Simulation summary

When Rb2TiSeS2 (Cmcm) is calculated with r2SCAN+rVV10, the quadrupole coupling size (Ti) is 13.8 MHz, the highest NQR line (Ti) is 2.84 MHz, the field gradient Vzz (Se) is -0.26 ×10²¹ V/m², the field gradient's asymmetry (Se) is 0.42, the field gradient Vzz (S) is -1.94 ×10²¹ V/m² and the field gradient's asymmetry (S) is 0.85. When Al2PdBa (#63) is calculated with r2SCAN meta-GGA, the quadrupole coupling size (Pd) is 132 MHz, the highest NQR line (Pd) is 39.2 MHz, the field gradient Vzz (Al) is 2.73 ×10²¹ V/m², the field gradient's asymmetry (Al) is 0.09, the quadrupole coupling size (Al) is 9.69 MHz and the highest NQR line (Al) is 2.90 MHz. We ran r2SCAN meta-GGA on CsNaTcF6 (P-31c) and found that its quadrupole coupling size (Na) is 1.65 MHz, its highest NQR line (Na) is 0.824 MHz, its field gradient Vzz (Tc) is 0.80 ×10²¹ V/m², its field gradient's asymmetry (Tc) is 0.00, its quadrupole coupling size (Tc) is 2.50 MHz and its highest NQR line (Tc) is 0.416 MHz. We ran r2SCAN meta-GGA on RbBaN3H6 (#15) and found that its quadrupole coupling size (Ba) is 75.4 MHz and its highest NQR line (Ba) is 42.1 MHz. When InLaSe2 (#38) is calculated with r2SCAN+rVV10, the quadrupole coupling size (In) is 314 MHz and the highest NQR line (In) is 52.2 MHz. When TlW2MoO8 (P-3m1) is calculated with r2SCAN+U, the quadrupole coupling size (Mo) is 0.384 MHz and the highest NQR line (Mo) is 0.113 MHz. We ran r2SCAN meta-GGA on body-centered tetragonal Li3BN2 and found that its quadrupole coupling size (N) is 0.527 MHz and its highest NQR line (N) is 0.401 MHz. We ran r2SCAN meta-GGA on Pb4Pt2BaNa (#38) and found that its quadrupole coupling size (Ba) is 55.9 MHz and its highest NQR line (Ba) is 30.1 MHz. When EuZnSi (P63/mmc) is calculated with r2SCAN meta-GGA, the quadrupole coupling size (Zn) is 26.2 MHz, the highest NQR line (Zn) is 7.87 MHz, the field gradient Vzz (Si) is -0.93 ×10²¹ V/m² and the field gradient's asymmetry (Si) is 0.00. We ran r2SCAN+U on VRbF4 (#65) and found that its quadrupole coupling size (V) is 8.77 MHz and its highest NQR line (V) is 1.72 MHz. We ran r2SCAN meta-GGA on ZrSrO3 (#99) and found that its quadrupole coupling size (Zr) is 2.62 MHz and its highest NQR line (Zr) is 0.786 MHz. We ran r2SCAN meta-GGA on ZnZrMg2 (#99) and found that its quadrupole coupling size (Zn) is 2.15 MHz and its highest NQR line (Zn) is 0.645 MHz. When RbKPdS2 (Imm2) is calculated with r2SCAN+rVV10, the quadrupole coupling size (K) is 2.30 MHz, the highest NQR line (K) is 1.20 MHz, the field gradient Vzz (S) is -9.64 ×10²¹ V/m², the field gradient's asymmetry (S) is 0.34, the quadrupole coupling size (S) is 16.2 MHz and the highest NQR line (S) is 8.24 MHz. When BaIn (Cmmm) is calculated with r2SCAN meta-GGA, the quadrupole coupling size (In) is 187 MHz and the highest NQR line (In) is 29.9 MHz. When Ga3RhNi2Ti3 (#189) is calculated with r2SCAN meta-GGA, the quadrupole coupling size (Ni) is 15.2 MHz, the highest NQR line (Ni) is 7.62 MHz, the field gradient Vzz (Rh) is 9.31 ×10²¹ V/m², the field gradient's asymmetry (Rh) is 0.00, the field gradient Vzz (Ga) is 6.99 ×10²¹ V/m² and the field gradient's asymmetry (Ga) is 0.21. We ran r2SCAN meta-GGA on GaRu2As (#123) and found that its quadrupole coupling size (Ga) is 2.97 MHz, its highest NQR line (Ga) is 1.48 MHz, its field gradient Vzz (As) is 1.73 ×10²¹ V/m², its field gradient's asymmetry (As) is 0.00, its quadrupole coupling size (As) is 13.0 MHz and its highest NQR line (As) is 6.49 MHz.